{"compound": "α-cristobalite SiO2(101) with 2.4 OSiMe3 and 2.4 OH per nm²", "system": "etch step (*O)Si(CH3)3 + HI(g) → (*O)SiI(CH3)2 + CH4(g) (HI replacing CH3), 1.63 nm² cell", "method": "HSE06-D3(BJ)//r2SCAN+rVV10", "remark": "not checked against measurements", "adsorption energy before reaction (negative if bound) [eV]": -0.23, "net reaction energy including product desorption, relative to the separated reactants [eV]": -1.11, "minimum ΔE_rxn over the sites sampled (separated reactants → separated products) [eV]": -1.19, "reaction energy before product desorption, relative to the separated reactants [eV]": -1.30, "desorption energy of the product molecule [eV]": 0.19}